DFT results

Q: What does DFT-LDA give for tetragonal Co6ZnGeC2 [P4/mmm]?
A: The volume is 10 Å3/atom.